Computed values

When a C atom (in a molecule with no bond to the surface; bonded to 2 O and C) of intact adsorbed acetic acid on α-cristobalite SiO2(101) with 2.4 OSiMe3 and 2.4 OH per nm² (coverage 0.61 per nm²) is calculated with r²SCAN on r²SCAN+rVV10 geometries (remark: one of several forms of this termination; at best metastable, as a reacted form is lower), the net Bader charge of the carbon atom in the ground state is 1.62 e.
When a C atom (in CH3; bonded to 3 H, and to 3 Mo of the surface) of reacted AlMe2(OiPr) (split into C4H10AlO (on Mo) and CH3 (on Mo)) on bare Mo(110) slab (adsorbate coverage of 0.89 per nm²) is calculated with r²SCAN on r²SCAN+rVV10 geometries (remark: other products may be lower), the net Bader charge of the carbon atom in the ground state is -0.59 e, the final-state partial charge on C from Bader analysis, including the charge of the core hole is -1.29 e and the screening electrons gained by the adsorbate with the core hole (Bader count, which overstates charge transfer) is 0.62.
When a C atom (bonded to 3 H and Si; one of 3 alike) of intact adsorbed SiMe3(NEt2) on bare Ru(0001) slab (adsorbate coverage of 0.99 per nm²) is calculated with r²SCAN on r²SCAN+rVV10 geometries (remark: the hole is probably overscreened in this small cell; a charge-transfer final state, so the main line may lie higher), the final-state partial charge on C from Bader analysis, including the charge of the core hole is -1.41 e and the screening electrons gained by the adsorbate with the core hole (Bader count, which overstates charge transfer) is 0.57.
We ran r²SCAN on r²SCAN+rVV10 geometries on a C atom (in C2H5Al; bonded to 3 H and C) of the adsorbed product of the step O-H* + O-AlEt2* → (O)2AlEt* + C2H6 (earlier: AlEt3 monomer binds at O-H and loses Et as C2H6) on hydroxylated α-Al₂O₃(0001) slab carrying 15.3 bridging OH groups per square nanometer of surface (adsorbate coverage of 0.73 per nm²) (remark: the product may have lower forms) and found that its net Bader charge of the carbon atom in the ground state is 0.03 e, its final-state partial charge on C from Bader analysis, including the charge of the core hole is -1.08 e and its screening electrons gained by the adsorbate with the core hole (Bader count, which overstates charge transfer) is 0.08.
We ran r²SCAN on r²SCAN+rVV10 geometries on a C atom (in C5H2F6O2; bonded to 3 F and C; one of 2 alike) of reacted hexafluoroacetylacetone (enol) (inserted into a surface Si-Si bond) on Si(100)-(2×1) with one OH and one H coadsorbed on each dimer in a non-alternating arrangement along the row (adsorbate coverage of 0.85 per nm²) (remark: other products may be lower; less sure, as electrons probably drifted into a level that the hole pulls down) and found that its final-state partial charge on C from Bader analysis, including the charge of the core hole is 0.89 e and its screening electrons gained by the adsorbate with the core hole (Bader count, which overstates charge transfer) is 0.22.
When a C atom (bonded to O and Co; C-O 1.14 Å, C-Co 1.80 Å; one of 2 alike) of intact adsorbed Co(CO)3(NO) on bare CoSi2(111), ending in a Si-Co-Si trilayer (coverage 0.91 per nm²) is calculated with r²SCAN on r²SCAN+rVV10 geometries (remark: at best metastable, as a reacted form is lower), the net Bader charge of the carbon atom in the ground state is 1.04 e, the final-state partial charge on C from Bader analysis, including the charge of the core hole is 0.41 e and the screening electrons gained by the adsorbate with the core hole (Bader count, which overstates charge transfer) is 0.85.
When a C atom (in C9H17HfN2; bonded to 3 H and N; one of 4 alike) of the adsorbed product of the step HfCp(NMe2)3 → Hf(C5H5)(NMe2)2* + NMe2* on clean m-HfO₂(1̄11) (adsorbate coverage of 0.76 per nm²) is calculated with r²SCAN on r²SCAN+rVV10 geometries (remark: the product may have lower forms), the net Bader charge of the carbon atom in the ground state is 0.32 e, the final-state partial charge on C from Bader analysis, including the charge of the core hole is -0.80 e, the screening electrons gained by the adsorbate with the core hole (Bader count, which overstates charge transfer) is 0.16 and the range (max − min) of C 1s shifts over like atoms in the initial-state approximation is 0.31 eV.
When a C atom (in C3H9AlN; bonded to 3 H and N; one of 3 alike) of reacted AlH3(NMe3) (split into C3H9AlN (on Ir) and 3 × H (on Ir)) on bare Ir(111) (coverage 0.98 per nm²) is calculated with r²SCAN on r²SCAN+rVV10 geometries (remark: other products may be lower), the net Bader charge of the carbon atom in the ground state is 0.27 e.
We ran r²SCAN on r²SCAN+rVV10 geometries on a C atom (in C5H9N2, which has no bond to the surface; bonded to H and 2 N) of reacted 1,3-dimethylimidazol-2-ylidene (turned into C5H9N2 (with H from the slab, with no bond to the surface)) on TiN(111) slab capped by a complete O plane in place of the next N plane, with one O–H bond per three capping O atoms (adsorbate coverage of 1.08 per nm²) (remark: an idealized termination; other products may be lower; a charge-transfer final state, so the main line may lie higher) and found that its final-state partial charge on C from Bader analysis, including the charge of the core hole is -0.28 e and its screening electrons gained by the adsorbate with the core hole (Bader count, which overstates charge transfer) is 1.06.
When a C atom (in CO; bonded to O, and to 2 Ru of the surface) of reacted tricarbonyl(2,3-dimethylbutadiene)ruthenium (split into C8H10O2Ru (on Al and Ru) and CO (on Ru)) on clean RuAl(110) (adsorbate coverage of 1.00 per nm²) is calculated with r²SCAN on r²SCAN+rVV10 geometries (remark: other products may be lower), the net Bader charge of the carbon atom in the ground state is 0.54 e, the final-state partial charge on C from Bader analysis, including the charge of the core hole is -0.13 e and the screening electrons gained by the adsorbate with the core hole (Bader count, which overstates charge transfer) is 1.12.
We ran r²SCAN on r²SCAN+rVV10 geometries on a C atom (bonded to 2 H, C and Ga; one of 2 alike) of intact adsorbed GaEt3 on pristine surface of amorphous InGaZnO₄ (adsorbate coverage of 0.86 per nm²) (remark: one small patch, and a learned potential made the glass; partly dissociated, with a bond stretched by over 18%; at best metastable, as a reacted form is lower) and found that its net Bader charge of the carbon atom in the ground state is -0.35 e, its final-state partial charge on C from Bader analysis, including the charge of the core hole is -1.20 e, its screening electrons gained by the adsorbate with the core hole (Bader count, which overstates charge transfer) is 0.14 and its range (max − min) of C 1s shifts over like atoms in the initial-state approximation is 0.32 eV.